First-principles data

We ran PBEsol on orthorhombic Rb$_{2}$PtSe$_{2}$ (Immm) and found that its density is 6.072 g/cm³, its mean distance to the nearest neighbour is 2.868 Å, its lattice constant a is 3.788 Å, its lattice constant b is 7.486 Å, its lattice constant c is 10.11 Å and its mean distance from the Se site to its 2 nearest neighbours is 2.480 Å.